Calculated properties

(100)-oriented silicon with 13.5 × 10¹⁴ fluorine atoms/cm² added to its bare p(2×2) asymmetric-dimer surface, one impact of a neutral 35 eV Ar atom, incident along the normal, on a line that passes 0.72 Å from F 1.0 Å above the top and 1.81 Å from Si 0.2 Å below the top, slab at 0 K, depths below the host's highest atom, negative above it by r2SCAN molecular dynamics (remark: one trajectory, not a mean) -> slab kinetic energy at 299.3 fs 8.88 eV, slab kinetic energy at 466.9 fs 8.73 eV